Simulation summary

* monoclinic La2Mo3O12 (C2/c): r2SCAN+U G 29 GPa, tensile modulus 74 GPa
* trigonal PbMnTeO6 (P312): r2SCAN+U G 51 GPa, tensile modulus 133 GPa
* hexagonal Zr4AlC3 (P63/mmc): DFT-LDA G 125 GPa, tensile modulus 301 GPa
* trigonal Hf3C2N (P-3m1): DFT (r2SCAN) G 202 GPa, tensile modulus 479 GPa
* orthorhombic Ca2Cu3O5 (Cmmm): r2SCAN+rVV10 G 57 GPa, tensile modulus 150 GPa
* trigonal Zn3TeSe2 (P3m1): r2SCAN+rVV10 G 28 GPa, tensile modulus 73 GPa
* rhombohedral Y3N2 (R-3m): r2SCAN+rVV10 G 49 GPa, tensile modulus 127 GPa
* cubic Sc31WAg32 (Im-3m): DFT (r2SCAN) G 29 GPa, tensile modulus 79 GPa
* TaRhGa (P-62m): DFT (r2SCAN) G 95 GPa, tensile modulus 249 GPa
* tetragonal AuSn5Se4 (I4/mmm): r2SCAN+rVV10 G 25 GPa, tensile modulus 66 GPa
* SrCaGe (P4/nmm): DFT (r2SCAN) G 22 GPa, tensile modulus 55 GPa
* monoclinic Hf2Bi (C2/m): DFT (r2SCAN) G 54 GPa, tensile modulus 137 GPa
* monoclinic LaWBO6 (P21): DFT (r2SCAN) G 40 GPa, tensile modulus 106 GPa
* rhombohedral Lu2Zn17 (R-3m): DFT (r2SCAN) G 62 GPa, tensile modulus 153 GPa
* rhombohedral CaHf3N4 (R-3m): DFT (r2SCAN) G 161 GPa, tensile modulus 390 GPa
* tetragonal ordered TaGa1.5Al1.5 (P-4m2): DFT (r2SCAN) G 108 GPa, tensile modulus 259 GPa
* pyrochlore In2Ge2O7: DFT (r2SCAN) G 98 GPa, tensile modulus 257 GPa
* orthorhombic Fe3B (Pnma): DFT (r2SCAN) G 107 GPa, tensile modulus 274 GPa; vs observed: Fe3B (amorphous): Young's modulus 185 GPa (at magnetic saturation)
* LaMo2SbO9 (C2/c): DFT (r2SCAN) G 20 GPa, tensile modulus 53 GPa
* cubic CaCeReH6 (F-43m): DFT (r2SCAN) G 43 GPa, tensile modulus 107 GPa
* MgCoP4O12 (C2/c): r2SCAN+U G 44 GPa, tensile modulus 108 GPa
* inverse Heusler Mn2CoSi (F-43m): DFT (r2SCAN) G 117 GPa, tensile modulus 285 GPa
* tetragonal TiNb7Ga24 (P4/mmm): DFT (r2SCAN) G 99 GPa, tensile modulus 238 GPa
* rhombohedral Li2La2Co15 (R-3m): DFT (r2SCAN) G 37 GPa, tensile modulus 102 GPa